Simulation summary

| formula | system | functional | remark | result |
|---|---|---|---|---|
| SiH2N(C(CH3)(NCH(CH3)2))(CH(CH3)2) adsorbed on Ni-terminated δ-Ni2Si(100) (axes b < a < c) | - | optB88-vdW//rev-vdW-DF2 | the same calculation in rev-vdW-DF2 missed its lab check | formation energy with CH4(g), NH3(g), SiH4(g) and H2(g) as reference species 3.63 eV |
| Mo(cyclo[CCHCHCHCHCH]) adsorbed on Mo/Si-terminated tetragonal MoSi2(110) | - | rev-vdW-DF2 | this method missed its lab check | formation energy relative to Mo(s), CH4(g) and H2(g) 6.50 eV |
| one N atom replacing one O atom in amorphous In-Ga-Zn oxide (In:Ga:Zn atomic ratio 1:1:2) | O site, host distances d(O–Zn) = 1.94, 2.00 Å, d(O–In) = 2.12 Å, d(O–Ga) = 2.14 Å, EF = E_CBM, μ = ½E(N2) and ½E(O2) | HSE06 (relaxed in HSE06) | a learned potential made the glass; not checked against measurements, and a related check on crystals missed; one site in one model | charged-state formation energy (q = +1) 6.07 eV; charged-state formation energy (q = 0) 4.70 eV; charged-state formation energy (q = -1) 3.36 eV |
| W(N(CH3)2)2 adsorbed on W(110) | - | optB88-vdW//rev-vdW-DF2 | the same calculation in rev-vdW-DF2 missed its lab check | formation energy w.r.t. W(s) + CH4(g) + NH3(g) + H2(g) 1.33 eV |
| near-interface oxygen vacancy in a-Al2O3/a-InGaZn4O7 | 0.2 Å into the amorphous Al2O3 from interface 1, at a site bonded to 1 Al + 1 Ga + 2 Zn, Fermi level at the VBM of amorphous InGaZn4O7, against O2 molecules | HISS | one site in one model; a nearby site is lower; a lower state of another sort isn't counted; not checked against measurements | ΔHf (q = +1) 2.36 eV |
| B2 adsorbate on Ru/Si-terminated RuSi(110) in the CsCl structure | - | r2SCAN+rVV10//rev-vdW-DF2 | the same calculation in rev-vdW-DF2 missed its lab check | ΔE_form (ref. BH3(g) and H2(g)) -0.87 eV |
| CoCp adsorbed on Al/Co-terminated CoAl(110) | - | rev-vdW-DF2 | this method missed its lab check | formation energy relative to Co(s), CH4(g) and H2(g) 4.89 eV |
| an O vacancy near the interface of amorphous SiO2 on amorphous InGaZnO4 (model 2) | 3.4 Å into the amorphous InGaZnO4 from interface 2, at a site bonded to 1 Ga + 1 In + 1 Zn, Fermi level at the VBM of amorphous InGaZnO4, against O2 molecules | r²SCAN | one site in one model; includes a wider rearrangement of the stack; a lower structure may be missing; not checked against measurements | ΔHf (q = +2) 1.48 eV |
| interstitial O in amorphous In-Zn-O with an In/Zn atomic ratio of 1/2 | at a site where it rests at charge 0 as a peroxide ion, with O bonded to Zn at 1.95 Å, Zn at 2.30 Å, In at 2.31 Å, and O bonded to Zn at 1.93 Å, Zn at 2.11 Å, Zn at 2.41 Å, Fermi level at the conduction band minimum, against ½O2 | DD-PBE0 | a learned potential made the glass; not checked against measurements, and a related check on crystals missed; one site in one model | charged-state formation energy (q = 0) 0.48 eV; charged-state formation energy (q = -2) -1.22 eV |
| atomic H adsorbed on Ir(111) precovered with 1.2 (MeCp) per nm² | periodic surface cell of 1.61 square nanometres | r2SCAN+rVV10//rev-vdW-DF2 | the same calculation in rev-vdW-DF2 missed its lab check on clean surfaces | ΔE_form, H2(g) reference -0.54 eV |
| nitrogen-on-oxygen substitutional defect in InGaZnO4 (amorphous, low density, 5.53 g/cm³) | site bonds in the undoped host: Ga–O 1.86 Å, Zn–O 1.96 Å, In–O 2.11 Å, EF = E_VBM + Eg, atomic references ½N2 and ½O2 | HSE06 (relaxed in HSE06) | a learned potential made the glass; not checked against measurements, and a related check on crystals missed; one site in one model | charged-state formation energy (q = +1) 5.39 eV; charged-state formation energy (q = 0) 4.49 eV; charged-state formation energy (q = -1) 3.59 eV |
| CCCHCHCHCO adsorbed on Cu(111) | - | optB88-vdW//rev-vdW-DF2 | the same calculation in rev-vdW-DF2 missed its lab check | E_form (ref. CH4(g), H2O(g), H2(g)) 9.62 eV |
| CH2CHCH adsorbed on Si-terminated MnP-type RhSi(011) (axes b < a < c) | - | optB88-vdW//rev-vdW-DF2 | the same calculation in rev-vdW-DF2 missed its lab check | ΔE_form (ref. CH4(g) and H2(g)) 2.53 eV |
| self-trapped holes (a peroxide at charge +2) in amorphous In-Ga-Zn oxide (In:Ga:Zn = 3:2:1) | on atoms within a few Å of an O site at the top of the valence band, originally bonded to Ga at 1.80 Å, Zn at 2.03 Å, In at 2.11 Å, Fermi level at the conduction band minimum, against the perfect film | r²SCAN | a learned potential made the glass; not checked against measurements, and a related check on crystals missed; one site in one model; the holes would rather be in the valence band | charged-state formation energy (q = +2) 2.99 eV |
| CH3CCHCCH2/NiSi2(111) (Si-terminated) | - | optB88-vdW//rev-vdW-DF2 | the same calculation in rev-vdW-DF2 missed its lab check | ΔE_form (ref. CH4(g) and H2(g)) 4.54 eV |
| atomic H adsorbed on Ru(0001) precovered with 3.9 N per nm² | 1.02 nm² cell | RPBE//rev-vdW-DF2 | the same calculation in rev-vdW-DF2 missed its lab check on clean surfaces; the search may have missed a lower arrangement of the layer | ΔE_form, H2(g) reference -0.32 eV; change in E_ads with respect to the pristine surface (positive = less strongly bound) 0.15 eV |
| Mo(CO)2(NO) on Mo(321) | - | rev-vdW-DF2 | this method missed its lab check; some starts fell apart, so it may be short-lived | formation energy E_f with respect to solid molybdenum and gaseous CH4, H2O, NH3 and H2 1.61 eV |
| Zn(acac) adsorbed on Ni(111) | acac: acetylacetonate | r2SCAN+rVV10//rev-vdW-DF2 | the same calculation in rev-vdW-DF2 missed its lab check | formation energy w.r.t. Zn(s) + CH4(g) + H2O(g) + H2(g) 4.26 eV |
| Ti(N(CH3)2)2(NH)Cl2 adsorbed on N/Ti-terminated TiN(100) | - | optB88-vdW//rev-vdW-DF2 | the same calculation in rev-vdW-DF2 missed its lab check | formation energy E_f with respect to solid titanium and gaseous CH4, NH3, HCl and H2 -4.38 eV |
| Ir(CH3C(O)CHC(CH2)O)(acac) adsorbed on Al/Ir-terminated IrAl(110) | acac: acetylacetonate | RPBE//rev-vdW-DF2 | the same calculation in rev-vdW-DF2 missed its lab check | formation energy w.r.t. Ir(s) + CH4(g) + H2O(g) + H2(g) 13.90 eV |
| atomic Si adsorbed on Co/Si-terminated CoSi(100) | - | r2SCAN+rVV10//rev-vdW-DF2 | the same calculation in rev-vdW-DF2 missed its lab check; the slab's lower magnetic state isn't used | ΔE_form (ref. SiH4(g) and H2(g)) -0.26 eV |
| SiN(CH3)2 adspecies on the Si-terminated (011) surface of PtSi (cell axes b < a < c) | - | RPBE//rev-vdW-DF2 | the same calculation in rev-vdW-DF2 missed its lab check | formation energy with CH4(g), NH3(g), SiH4(g) and H2(g) as reference species 1.99 eV |
| substitutional F on the O site in amorphous In-Ga-O (In:Ga = 1:2) | O site originally coordinated by Ga (1.82 Å) and two In (2.10, 2.21 Å), EF at the CBM, referenced to ½F2 and ½O2 | HSE06 (relaxed in HSE06) | a learned potential made the glass; not checked against measurements; one site in one model | charged-state formation energy (q = +1) -0.79 eV |
| hydrogen interstitial near the heterointerface of an amorphous Al2O3 film on amorphous In3GaZn2O8 | depth 3.2 Å from interface 1 into amorphous Al2O3, bonded to 1 O (charge +1), to 2 Al + 1 Zn (charge -1), EF at VBM(a-In3GaZn2O8), relative to gas-phase H2 molecules | HSE | one site in one model; its depth differs with its charge; not checked against measurements | ΔHf (q = -1) 4.81 eV |